Relaxed structures from a DFT study of MoBr4 adsorbed on Si-terminated Mo3Si(110) precovered with 3.7 N(CH3)2 per nm²

They can include metastable forms and reference structures, such as a clean host or a free molecule. Learned potentials proposed many of the starting structures, and made any amorphous part.

A slab (Br4C10H30Mo49N5Si24), relaxed in rev-vdW-DF2 with the first 32 atoms held:
122
Lattice="11.9807 0 0 -3.9936 11.2955 0 0 0 22.5" pbc="T T F"
Si 5.99 0 6
Si 9.984 1.412 6
Si 1.997 2.824 6
Si 5.99 4.236 6
Si -1.997 5.648 6
Si 1.997 7.06 6
Si 5.99 8.472 6
Si -1.997 9.884 6
Mo 0.499 0.706 6.865
Mo 3.494 0.706 6.865
Mo -0.499 3.53 6.865
Mo 8.486 3.53 6.865
Mo 4.493 6.354 6.865
Mo 7.488 6.354 6.865
Mo 0.499 9.178 6.865
Mo 3.494 9.178 6.865
Mo 7.987 0.706 7.729
Mo 5.99 2.118 7.729
Mo 3.994 3.53 7.729
Mo 1.997 4.942 7.729
Mo 0 6.354 7.729
Mo -1.997 7.766 7.729
Mo 7.987 9.178 7.729
Mo 5.99 10.589 7.729
Mo 1.498 2.118 8.594
Mo 10.483 2.118 8.594
Mo 6.489 4.942 8.594
Mo 9.485 4.942 8.594
Mo 2.496 7.766 8.594
Mo 5.491 7.766 8.594
Mo -1.498 10.589 8.594
Mo 1.498 10.589 8.594
Si -0.003 0.007 9.438
Si 3.978 1.403 9.419
Si 7.976 2.811 9.444
Si 0.001 4.247 9.44
Si 3.995 5.66 9.446
Si 8.004 7.058 9.448
Si 0.02 8.465 9.426
Si 3.981 9.866 9.428
Mo 9.424 0.641 10.318
Mo 6.53 0.753 10.338
Mo 5.428 3.453 10.274
Mo 2.517 3.625 10.333
Mo -1.42 6.426 10.338
Mo -2.548 9.127 10.324
Mo 6.535 9.228 10.325
Mo 1.483 6.261 10.351
Mo 2.014 0.715 11.116
Mo 0.025 2.144 11.136
Mo 9.982 3.535 11.111
Mo 7.968 4.922 11.12
Mo 6.004 6.372 11.138
Mo -0.008 10.578 11.126
Mo 4.018 7.756 11.168
Mo 1.997 9.162 11.176
Mo 4.462 1.997 11.992
Mo -0.411 7.942 12.007
Mo 4.416 10.45 11.987
Mo 7.499 10.692 12.015
Mo 7.543 2.157 12.122
Mo 8.416 7.719 12.076
Mo 3.56 5.04 12.203
Mo 0.466 4.812 12.252
Si 5.997 4.096 12.63
Si 10.007 1.435 12.678
Si 2.111 2.833 12.734
Si 9.945 5.669 12.67
Si 1.924 6.983 12.764
Si -2.039 9.886 12.826
Si 1.982 11.262 12.827
Si 6.055 8.521 12.896
N 8.835 1.71 14.071
N 9.195 6.549 14.082
H 7.517 5.278 14.235
H 7.754 11.194 14.203
H 9.046 3.78 14.267
H 0.998 1.178 14.446
Mo 2.1 4.833 14.413
H 4.608 10.909 14.442
H -0.988 7.613 14.493
N -2.245 10.467 14.479
H 4.381 1.708 14.569
N 5.829 8.552 14.647
N 1.643 11.276 14.552
C 0.723 0.147 14.743
Br -0.339 4.255 14.738
Br 4.685 5.105 14.721
H 3.803 7.979 14.691
C 8.814 2.92 14.897
C 8.101 5.955 14.867
C 8.68 0.572 14.985
C -1.88 7.228 15.021
H 7.822 9.119 15.047
H 2.022 9.251 14.959
C 5.203 1.237 15.151
H 6.003 1.994 15.233
H 7.428 6.739 15.228
H 7.808 3.051 15.326
H -0.503 9.633 15.27
C 4.616 8.253 15.373
H -2.4 8.069 15.493
C 1.925 10.208 15.488
H 7.778 0.708 15.591
C 6.859 9.009 15.561
C -1.303 10.317 15.567
H 9.554 0.517 15.658
H 9.543 2.853 15.724
H 8.501 5.402 15.734
H 0.464 0.161 15.817
H -1.526 6.531 15.797
H -0.868 11.286 15.851
H 4.306 9.125 15.973
H 6.583 9.976 16.02
H 4.767 7.423 16.085
H 2.846 10.373 16.073
H 4.801 1.064 16.16
H 1.118 10.105 16.229
Br 2.404 3.079 16.301
Br 1.739 6.599 16.26
H 6.977 8.294 16.398
H -1.801 9.905 16.468

A slab (Br4C10H30Mo49N5Si24), relaxed in rev-vdW-DF2 with the first 32 atoms held:
122
Lattice="11.9807 0 0 -3.9936 11.2955 0 0 0 22.5" pbc="T T F"
Si 5.99 0 6
Si 9.984 1.412 6
Si 1.997 2.824 6
Si 5.99 4.236 6
Si -1.997 5.648 6
Si 1.997 7.06 6
Si 5.99 8.472 6
Si -1.997 9.884 6
Mo 0.499 0.706 6.865
Mo 3.494 0.706 6.865
Mo -0.499 3.53 6.865
Mo 8.486 3.53 6.865
Mo 4.493 6.354 6.865
Mo 7.488 6.354 6.865
Mo 0.499 9.178 6.865
Mo 3.494 9.178 6.865
Mo 7.987 0.706 7.729
Mo 5.99 2.118 7.729
Mo 3.994 3.53 7.729
Mo 1.997 4.942 7.729
Mo 0 6.354 7.729
Mo -1.997 7.766 7.729
Mo 7.987 9.178 7.729
Mo 5.99 10.589 7.729
Mo 1.498 2.118 8.594
Mo 10.483 2.118 8.594
Mo 6.489 4.942 8.594
Mo 9.485 4.942 8.594
Mo 2.496 7.766 8.594
Mo 5.491 7.766 8.594
Mo -1.498 10.589 8.594
Mo 1.498 10.589 8.594
Si 0.007 0.002 9.437
Si 3.965 1.401 9.42
Si 7.987 2.823 9.412
Si 8.003 7.064 9.448
Si 0.023 8.467 9.434
Si 3.989 9.87 9.439
Si -0.006 4.237 9.455
Si 3.988 5.664 9.451
Mo 5.39 3.465 10.244
Mo 9.444 0.64 10.32
Mo 6.534 0.768 10.307
Mo 2.504 3.62 10.347
Mo 1.486 6.26 10.349
Mo -1.429 6.415 10.331
Mo -2.53 9.117 10.331
Mo 6.548 9.222 10.334
Mo 2.005 0.7 11.142
Mo 9.977 3.494 11.131
Mo 7.965 4.93 11.09
Mo 6.001 6.385 11.137
Mo 0.015 10.598 11.129
Mo 0 2.113 11.155
Mo 4.017 7.772 11.182
Mo 2.007 9.181 11.186
Mo 4.44 2.031 11.986
Mo 7.54 2.211 11.975
Mo -0.424 7.904 11.989
Mo 4.469 10.508 12.017
Mo 7.553 10.633 12.034
Mo 8.404 7.731 12.096
Mo 0.443 4.817 12.243
Mo 3.534 5.059 12.225
Si 5.962 4.121 12.568
Si 9.926 5.638 12.665
Si 6.057 0.053 12.789
Si 9.983 1.345 12.822
Si 2.079 2.848 12.758
Si 1.911 7 12.763
Si 6.032 8.541 12.934
Si -1.97 9.89 12.856
N 9.091 6.472 14.05
H 8.276 3.135 14.182
H 7.551 5.033 14.157
H 4.149 1.529 14.329
Mo 2.022 4.892 14.422
N 5.89 0.323 14.508
N 9.681 1.612 14.529
H -1.077 7.448 14.528
N -1.58 10.322 14.513
H 0.93 0.508 14.578
H 0.223 9.223 14.647
Br -0.436 4.291 14.719
Br 4.579 5.176 14.728
N 5.823 8.598 14.694
C 8.002 5.809 14.784
H 3.763 8.146 14.781
C 5.028 1.378 15.003
C 8.7 2.549 15.019
H 7.211 6.523 15.035
C -2.023 7.165 15.014
H 7.81 9.204 15.037
H 3.741 10.771 15.039
H 5.543 2.351 15.104
H 10.969 0.111 15.168
C -0.492 9.761 15.29
C -2.367 11.284 15.254
H -2.515 8.07 15.385
C 4.621 8.304 15.446
H 7.87 2.041 15.54
C 2.749 10.966 15.482
C 10.4 0.944 15.588
C 6.918 8.901 15.6
H 2.268 0.759 15.712
H 9.151 3.267 15.729
H 8.387 5.346 15.708
H 2.329 10.002 15.825
H 0.05 10.561 15.808
H -1.772 6.505 15.86
H 4.594 1.131 15.985
H 11.105 1.628 16.102
Br 1.613 6.809 16.114
H 4.746 7.406 16.075
H -0.842 9.064 16.073
H 4.392 9.133 16.136
H -2.948 10.814 16.072
H 7.173 8.03 16.234
H 9.698 0.543 16.344
H 6.631 9.708 16.293
H 6.889 0.311 16.368
Br 2.304 3.326 16.462

A slab (Br4C10H30Mo49N5Si24), relaxed in rev-vdW-DF2 with the first 32 atoms held:
122
Lattice="11.9807 0 0 -3.9936 11.2955 0 0 0 22.5" pbc="T T F"
Si 5.99 0 6
Si 9.984 1.412 6
Si 1.997 2.824 6
Si 5.99 4.236 6
Si -1.997 5.648 6
Si 1.997 7.06 6
Si 5.99 8.472 6
Si -1.997 9.884 6
Mo 0.499 0.706 6.865
Mo 3.494 0.706 6.865
Mo -0.499 3.53 6.865
Mo 8.486 3.53 6.865
Mo 4.493 6.354 6.865
Mo 7.488 6.354 6.865
Mo 0.499 9.178 6.865
Mo 3.494 9.178 6.865
Mo 7.987 0.706 7.729
Mo 5.99 2.118 7.729
Mo 3.994 3.53 7.729
Mo 1.997 4.942 7.729
Mo 0 6.354 7.729
Mo -1.997 7.766 7.729
Mo 7.987 9.178 7.729
Mo 5.99 10.589 7.729
Mo 1.498 2.118 8.594
Mo 10.483 2.118 8.594
Mo 6.489 4.942 8.594
Mo 9.485 4.942 8.594
Mo 2.496 7.766 8.594
Mo 5.491 7.766 8.594
Mo -1.498 10.589 8.594
Mo 1.498 10.589 8.594
Si 0.001 0 9.435
Si 3.975 1.396 9.409
Si 7.988 2.825 9.418
Si 3.992 5.66 9.444
Si 0.021 8.46 9.427
Si 3.981 9.878 9.432
Si -0.012 4.233 9.464
Si 7.999 7.058 9.456
Mo 9.439 0.655 10.324
Mo 6.557 0.79 10.336
Mo 5.414 3.458 10.257
Mo 2.503 3.617 10.336
Mo 1.484 6.258 10.342
Mo -1.433 6.397 10.333
Mo -2.531 9.112 10.316
Mo 6.542 9.229 10.336
Mo 1.983 0.703 11.131
Mo 7.961 4.899 11.121
Mo 6.005 6.38 11.131
Mo -0.014 10.595 11.107
Mo -0.011 2.114 11.157
Mo 9.947 3.467 11.171
Mo 4.031 7.766 11.175
Mo 2.014 9.166 11.171
Mo 4.39 2.035 11.951
Mo -0.422 7.892 11.965
Mo 4.506 10.498 11.991
Mo 7.545 10.646 12.038
Mo 8.421 7.727 12.097
Mo 7.504 2.131 12.216
Mo 3.543 5.054 12.191
Mo 0.451 4.818 12.255
Si 5.952 0.004 12.644
Si 5.97 4.135 12.585
Si 9.932 5.649 12.688
Si 1.92 6.996 12.749
Si 2.069 2.851 12.755
Si -2.018 9.866 12.821
Si 9.997 1.367 12.884
Si 6.063 8.53 12.931
N 6.593 0.881 14.127
N 9.126 6.485 14.094
H 7.55 5.089 14.187
H 4.766 1.992 14.398
H 8.585 3.338 14.363
Mo 2.114 4.906 14.41
H 0.166 8.956 14.414
H 4.199 10.787 14.431
N -1.508 10.259 14.451
H 1.159 0.584 14.597
N 9.896 1.722 14.606
H -0.995 7.354 14.601
Br -0.319 4.383 14.747
Br 4.69 5.193 14.685
H 3.808 8.143 14.739
N 5.863 8.604 14.69
C 8.017 5.849 14.821
C 5.635 1.627 14.98
H 7.84 9.256 15.045
C -0.265 9.777 15.008
H 0.497 10.58 15.021
C 3.377 11.262 14.995
H 7.246 6.585 15.072
C -1.976 7.168 15.06
C 1.96 0.103 15.172
H 11.213 0.203 15.157
C 9.04 2.74 15.168
H 2.738 0.868 15.343
H 6.112 2.51 15.428
H -2.406 8.127 15.374
C 4.644 8.337 15.421
H 2.716 10.476 15.395
C 10.694 1.055 15.608
C 6.94 8.958 15.6
H 8.383 5.373 15.747
H 7.82 0.502 15.841
H 5.248 0.987 15.79
H 8.227 2.318 15.787
H 9.602 3.42 15.833
H -1.807 6.532 15.942
H -0.529 1.735 16.046
H -0.391 9.416 16.045
Br 1.73 6.83 16.11
H 4.751 7.469 16.094
H 4.384 9.195 16.068
H -2.432 11.109 16.165
H 7.198 8.116 16.271
H 6.627 9.788 16.254
H 10.062 0.678 16.436
Br 2.443 3.338 16.443

A slab (Br4C10H30Mo49N5Si24), relaxed in rev-vdW-DF2 with the first 32 atoms held:
122
Lattice="11.9807 0 0 -3.9936 11.2955 0 0 0 22.5" pbc="T T F"
Si 5.99 0 6
Si 9.984 1.412 6
Si 1.997 2.824 6
Si 5.99 4.236 6
Si -1.997 5.648 6
Si 1.997 7.06 6
Si 5.99 8.472 6
Si -1.997 9.884 6
Mo 0.499 0.706 6.865
Mo 3.494 0.706 6.865
Mo -0.499 3.53 6.865
Mo 8.486 3.53 6.865
Mo 4.493 6.354 6.865
Mo 7.488 6.354 6.865
Mo 0.499 9.178 6.865
Mo 3.494 9.178 6.865
Mo 7.987 0.706 7.729
Mo 5.99 2.118 7.729
Mo 3.994 3.53 7.729
Mo 1.997 4.942 7.729
Mo 0 6.354 7.729
Mo -1.997 7.766 7.729
Mo 7.987 9.178 7.729
Mo 5.99 10.589 7.729
Mo 1.498 2.118 8.594
Mo 10.483 2.118 8.594
Mo 6.489 4.942 8.594
Mo 9.485 4.942 8.594
Mo 2.496 7.766 8.594
Mo 5.491 7.766 8.594
Mo -1.498 10.589 8.594
Mo 1.498 10.589 8.594
Si 7.992 2.84 9.43
Si -0.001 4.22 9.442
Si 3.991 5.627 9.432
Si 7.988 7.043 9.435
Si 0 8.483 9.428
Si 3.985 9.872 9.429
Si 7.975 11.291 9.432
Si 3.992 1.404 9.481
Mo 9.45 0.642 10.297
Mo 6.513 0.798 10.282
Mo 5.455 3.46 10.344
Mo 1.459 6.287 10.307
Mo -1.422 6.43 10.335
Mo -2.541 9.127 10.321
Mo 6.54 9.252 10.336
Mo 2.545 3.546 10.353
Mo 1.965 0.687 11.118
Mo 9.993 3.528 11.132
Mo 5.972 6.339 11.131
Mo 3.99 7.741 11.106
Mo 1.968 9.136 11.146
Mo -0.03 2.093 11.172
Mo 7.961 4.933 11.174
Mo -0.024 10.556 11.2
Mo 7.545 2.238 12.01
Mo 0.535 4.844 12.02
Mo 3.541 4.995 12.046
Mo 8.39 7.702 11.991
Mo 4.441 10.499 11.968
Mo 7.548 10.739 12.146
Mo 4.389 1.997 12.194
Mo -0.418 7.74 12.192
Si 6.111 0.006 12.61
Si 9.969 5.664 12.655
Si -2.013 9.736 12.745
Si 9.836 1.314 12.798
Si 2.012 2.859 12.841
Si 2.059 7.068 12.827
Si 5.958 8.438 12.768
Si 5.937 4.215 12.885
Mo 2.462 0.557 13.916
N -1.155 6.471 14.086
H 0.337 4.886 14.23
H 10.649 3.497 14.278
N 9.262 1.941 14.375
H 8.234 4.676 14.518
N 2.292 7.494 14.511
N 5.735 8.289 14.496
H 0.89 9.068 14.517
N 6.15 4.433 14.622
H -2.735 7.796 14.59
H 4.123 9.621 14.576
Br 4.83 1.142 14.671
H 7.282 6.927 14.746
Br 7.942 11.192 14.668
C -0.199 5.643 14.848
H 4.004 6.325 14.771
H 7.94 0.379 14.876
C 10.166 2.873 15.038
C -1.962 7.201 15.089
H 4.141 4.045 15.155
C 1.549 8.526 15.211
C 4.954 9.264 15.209
C 7.443 4.5 15.26
H 0.569 6.271 15.304
C 3.104 6.621 15.334
C 6.731 7.669 15.334
C 8.547 1.146 15.367
Br 1.807 2.636 15.54
H 5.574 10.121 15.514
H 10.957 2.332 15.584
C 5.116 4.229 15.619
H -0.721 5.079 15.635
H 2.572 5.702 15.653
H -1.33 7.903 15.651
H 2.223 9.267 15.681
H 9.635 3.512 15.76
H 7.656 3.559 15.789
H 9.549 6.49 15.792
H 7.446 8.407 15.751
H 7.869 1.786 15.955
H 7.472 5.298 16.023
H 0.916 8.122 16.023
H 9.247 0.676 16.08
H 4.526 8.827 16.128
H 3.431 7.14 16.248
H 6.244 7.155 16.184
Br -1.241 10.493 16.19
H 5.355 3.364 16.265
H 5.036 5.11 16.283

A slab (Br4C10H30Mo49N5Si24), relaxed in rev-vdW-DF2 with the first 32 atoms held:
122
Lattice="11.9807 0 0 -3.9936 11.2955 0 0 0 22.5" pbc="T T F"
Si 5.99 0 6
Si 9.984 1.412 6
Si 1.997 2.824 6
Si 5.99 4.236 6
Si -1.997 5.648 6
Si 1.997 7.06 6
Si 5.99 8.472 6
Si -1.997 9.884 6
Mo 0.499 0.706 6.865
Mo 3.494 0.706 6.865
Mo -0.499 3.53 6.865
Mo 8.486 3.53 6.865
Mo 4.493 6.354 6.865
Mo 7.488 6.354 6.865
Mo 0.499 9.178 6.865
Mo 3.494 9.178 6.865
Mo 7.987 0.706 7.729
Mo 5.99 2.118 7.729
Mo 3.994 3.53 7.729
Mo 1.997 4.942 7.729
Mo 0 6.354 7.729
Mo -1.997 7.766 7.729
Mo 7.987 9.178 7.729
Mo 5.99 10.589 7.729
Mo 1.498 2.118 8.594
Mo 10.483 2.118 8.594
Mo 6.489 4.942 8.594
Mo 9.485 4.942 8.594
Mo 2.496 7.766 8.594
Mo 5.491 7.766 8.594
Mo -1.498 10.589 8.594
Mo 1.498 10.589 8.594
Si 0.007 0.002 9.437
Si 3.965 1.401 9.42
Si 7.987 2.823 9.412
Si 8.004 7.064 9.448
Si 0.023 8.467 9.434
Si 3.989 9.87 9.439
Si -0.007 4.237 9.455
Si 3.988 5.664 9.451
Mo 5.39 3.466 10.244
Mo 9.444 0.64 10.32
Mo 6.535 0.768 10.307
Mo 2.504 3.62 10.347
Mo 1.486 6.26 10.349
Mo -1.429 6.415 10.332
Mo -2.53 9.117 10.331
Mo 6.547 9.222 10.334
Mo 2.005 0.7 11.141
Mo 9.977 3.494 11.131
Mo 7.965 4.93 11.09
Mo 6.001 6.385 11.137
Mo 0.015 10.597 11.129
Mo 0 2.113 11.155
Mo 4.017 7.772 11.182
Mo 2.007 9.181 11.186
Mo 4.44 2.031 11.986
Mo 7.54 2.211 11.974
Mo -0.424 7.905 11.989
Mo 4.469 10.508 12.016
Mo 7.553 10.633 12.033
Mo 8.404 7.731 12.096
Mo 0.443 4.817 12.244
Mo 3.534 5.059 12.225
Si 5.962 4.121 12.568
Si 9.926 5.638 12.665
Si 6.057 0.053 12.789
Si 9.983 1.345 12.822
Si 2.079 2.848 12.759
Si 1.911 7 12.763
Si 6.032 8.542 12.934
Si -1.97 9.891 12.856
N 9.092 6.473 14.05
H 8.278 3.137 14.185
H 7.552 5.033 14.157
H 4.153 1.531 14.33
Mo 2.022 4.891 14.422
N 5.891 0.321 14.509
N 9.68 1.611 14.529
H -1.077 7.45 14.527
N -1.583 10.324 14.513
H 0.927 0.511 14.575
Br -0.436 4.29 14.719
Br 4.579 5.176 14.728
N 5.824 8.599 14.695
H 0.219 9.225 14.651
C 8.002 5.809 14.784
H 3.765 8.146 14.784
C 5.031 1.378 15.004
C 8.7 2.548 15.02
H 7.211 6.523 15.034
C -2.023 7.165 15.013
H 7.812 9.204 15.037
H 3.74 10.764 15.035
H 5.548 2.35 15.107
H 10.965 0.107 15.166
C -0.496 9.765 15.292
C -2.369 11.29 15.251
H -2.516 8.07 15.385
C 4.622 8.303 15.447
H 7.868 2.041 15.539
C 2.749 10.963 15.481
C 10.395 0.939 15.587
C 6.92 8.9 15.601
H 2.266 0.766 15.706
H 9.152 3.264 15.733
H 8.388 5.347 15.708
H 2.328 10 15.825
H 0.046 10.565 15.81
H -1.77 6.505 15.859
H 4.597 1.131 15.987
H 11.099 1.621 16.105
Br 1.612 6.811 16.111
H 4.748 7.405 16.076
H -0.847 9.069 16.076
H 4.394 9.132 16.138
H -2.949 10.822 16.072
H 7.175 8.029 16.233
H 9.692 0.536 16.34
H 6.634 9.707 16.295
H 6.894 0.307 16.366
Br 2.304 3.329 16.464

A slab (Br4C10H30Mo49N5Si24), relaxed in rev-vdW-DF2 with the first 32 atoms held:
122
Lattice="11.9807 0 0 -3.9936 11.2955 0 0 0 22.5" pbc="T T F"
Si 5.99 0 6
Si 9.984 1.412 6
Si 1.997 2.824 6
Si 5.99 4.236 6
Si -1.997 5.648 6
Si 1.997 7.06 6
Si 5.99 8.472 6
Si -1.997 9.884 6
Mo 0.499 0.706 6.865
Mo 3.494 0.706 6.865
Mo -0.499 3.53 6.865
Mo 8.486 3.53 6.865
Mo 4.493 6.354 6.865
Mo 7.488 6.354 6.865
Mo 0.499 9.178 6.865
Mo 3.494 9.178 6.865
Mo 7.987 0.706 7.729
Mo 5.99 2.118 7.729
Mo 3.994 3.53 7.729
Mo 1.997 4.942 7.729
Mo 0 6.354 7.729
Mo -1.997 7.766 7.729
Mo 7.987 9.178 7.729
Mo 5.99 10.589 7.729
Mo 1.498 2.118 8.594
Mo 10.483 2.118 8.594
Mo 6.489 4.942 8.594
Mo 9.485 4.942 8.594
Mo 2.496 7.766 8.594
Mo 5.491 7.766 8.594
Mo -1.498 10.589 8.594
Mo 1.498 10.589 8.594
Si 3.978 1.407 9.436
Si 8.001 2.827 9.423
Si 7.973 7.058 9.442
Si 0.011 8.468 9.426
Si 3.998 9.901 9.437
Si 11.971 0.004 9.457
Si 0.013 4.235 9.457
Si 4.005 5.651 9.452
Mo 6.552 0.763 10.297
Mo 5.397 3.46 10.275
Mo 1.505 6.281 10.336
Mo -1.428 6.404 10.315
Mo -2.557 9.119 10.302
Mo 6.512 9.239 10.346
Mo 9.466 0.623 10.359
Mo 2.54 3.612 10.351
Mo 1.998 0.721 11.134
Mo 7.998 4.93 11.114
Mo 3.996 7.799 11.106
Mo 1.989 9.199 11.131
Mo -0.013 10.59 11.131
Mo 0.015 2.127 11.175
Mo 9.998 3.5 11.163
Mo 5.984 6.347 11.183
Mo 7.583 2.183 11.961
Mo 8.473 7.638 12.005
Mo -0.415 7.872 11.994
Mo 4.394 1.987 12.08
Mo 0.393 4.915 12.115
Mo 7.58 10.705 12.12
Mo 3.639 5.123 12.197
Mo 4.385 10.451 12.155
Si 6.01 4.075 12.589
Si 6.005 0.078 12.716
Si -2.034 9.791 12.719
Si 2.106 2.889 12.811
Si -2.002 5.665 12.75
Si 1.931 7.049 12.784
Si 6.143 8.508 12.752
Si 10.022 1.341 12.89
Mo 4.175 7.478 13.904
H -0.418 3.626 14.115
N -3.116 10.368 14.095
H 2.023 0.822 14.237
N 5.222 0.756 14.213
H 0.672 5.134 14.155
N 9.368 6.215 14.339
H 9.22 3.654 14.376
H 7.528 5.178 14.375
H -0.233 10.525 14.384
N 1.622 3.232 14.479
N 9.852 1.681 14.62
H 6.774 2.152 14.566
C 0.478 4.078 14.583
H 8.305 8.396 14.616
Br 3.709 9.95 14.6
Br 4.532 5.097 14.7
C 1.228 0.315 14.79
H 0.373 0.999 14.846
H -0.852 7.329 14.774
C 8.178 5.75 15.049
C 0.425 11.124 15.027
C 6.045 1.554 15.132
C 8.441 9.374 15.092
C 9.371 2.923 15.177
H 6.269 11.006 15.223
C -1.636 6.752 15.289
H 7.598 6.602 15.437
H 3.26 2.434 15.506
Br 1.981 7.256 15.547
H 0.239 4.329 15.628
H 7.488 9.648 15.56
H 1.083 10.428 15.578
C 10.018 0.683 15.659
H 5.412 2.247 15.711
H 8.415 2.781 15.713
C 2.323 2.965 15.719
H 1.586 0.088 15.807
H 3.815 0.388 15.755
H 6.585 0.903 15.844
H 10.087 3.338 15.914
H 8.448 5.12 15.914
H -1.148 5.939 15.855
H -2.775 9.298 15.883
H -2.133 7.401 16.023
H 9.09 0.57 16.25
H 2.574 3.9 16.247
Br 5.469 7.83 16.231
H 10.818 0.977 16.367
H 1.711 2.342 16.4

A slab (Br4C10H30Mo49N5Si24, net moment 2.3 μB), relaxed in rev-vdW-DF2 with the first 32 atoms held:
122
Lattice="11.9807 0 0 -3.9936 11.2955 0 0 0 27.5" pbc="T T F"
Si 5.99 0 6
Si 9.984 1.412 6
Si 1.997 2.824 6
Si 5.99 4.236 6
Si -1.997 5.648 6
Si 1.997 7.06 6
Si 5.99 8.472 6
Si -1.997 9.884 6
Mo 0.499 0.706 6.865
Mo 3.494 0.706 6.865
Mo -0.499 3.53 6.865
Mo 8.486 3.53 6.865
Mo 4.493 6.354 6.865
Mo 7.488 6.354 6.865
Mo 0.499 9.178 6.865
Mo 3.494 9.178 6.865
Mo 7.987 0.706 7.729
Mo 5.99 2.118 7.729
Mo 3.994 3.53 7.729
Mo 1.997 4.942 7.729
Mo 0 6.354 7.729
Mo -1.997 7.766 7.729
Mo 7.987 9.178 7.729
Mo 5.99 10.589 7.729
Mo 1.498 2.118 8.594
Mo 10.483 2.118 8.594
Mo 6.489 4.942 8.594
Mo 9.485 4.942 8.594
Mo 2.496 7.766 8.594
Mo 5.491 7.766 8.594
Mo -1.498 10.589 8.594
Mo 1.498 10.589 8.594
Si 0.005 0.004 9.425
Si 3.987 1.398 9.432
Si 7.977 2.833 9.447
Si -0.005 4.238 9.424
Si 3.997 5.664 9.447
Si 7.976 7.051 9.447
Si 0.007 8.47 9.462
Si 3.991 9.875 9.452
Mo 9.441 0.641 10.316
Mo 6.531 0.766 10.337
Mo 5.411 3.46 10.307
Mo 2.565 3.617 10.297
Mo 1.454 6.279 10.34
Mo -1.479 6.425 10.346
Mo -2.547 9.101 10.301
Mo 6.553 9.24 10.333
Mo 2.009 0.715 11.135
Mo -0.008 2.132 11.112
Mo 9.972 3.528 11.138
Mo 5.977 6.351 11.143
Mo 7.988 4.946 11.17
Mo 3.992 7.772 11.166
Mo 1.998 9.186 11.183
Mo 0.013 10.59 11.161
Mo 7.533 2.175 12.034
Mo 0.388 4.829 11.996
Mo 4.47 10.545 12.043
Mo 7.588 10.733 11.999
Mo 4.446 2.04 12.084
Mo 8.426 7.68 12.115
Mo -0.49 7.786 12.097
Mo 3.552 5.054 12.154
Si 2.057 2.889 12.633
Si 5.921 4.149 12.679
Si 6.019 8.554 12.741
Si -2.033 9.818 12.669
Si 6.025 0.03 12.845
Si 9.965 1.391 12.803
Si 1.924 7.018 12.752
Si 9.967 5.671 12.888
N 2.73 6.083 14.142
N 7.181 8.065 14.107
H 6.601 6.036 14.302
H 4.414 7.337 14.339
H 0.121 2.6 14.357
H 8.874 3.434 14.407
N 10.494 1.252 14.485
H 0.953 4.967 14.529
H 1.782 8.994 14.523
H 7.654 10.105 14.543
N 9.91 5.252 14.609
N 2.159 11.058 14.582
C 6.991 6.855 14.918
H 6.735 1.749 14.998
C 3.781 6.696 14.965
C 7.615 9.122 15.039
H 4.962 11.191 14.98
C -0.407 1.998 15.108
C 1.855 5.324 15.054
H -0.873 6.9 15.148
C 9.073 4.205 15.165
H 7.96 6.562 15.333
C 1.922 9.798 15.259
H 2.392 4.445 15.449
H 4.395 5.901 15.415
H 8.624 8.896 15.423
Br 2.696 0.105 15.488
C 9.672 0.574 15.473
C 6.305 0.874 15.511
H 8.095 4.582 15.524
H 0.314 1.313 15.581
C -1.477 6.109 15.621
H 6.302 7.051 15.758
H 3.344 7.304 15.777
H 5.335 1.176 15.946
H -0.786 2.672 15.898
H 1.538 5.966 15.894
H 6.916 9.179 15.891
H 2.781 9.546 15.912
H 1.021 9.837 15.896
H 9.568 3.735 16.03
H 9.103 1.306 16.077
H 6.307 11.292 16.169
H 6.968 0.584 16.343
H -0.827 5.525 16.3
H -2.238 6.603 16.256
Mo -1.408 10.948 17.868
Br -0.646 8.685 18.264
Br -3.734 10.914 18.525
Br 3.917 1.43 18.821
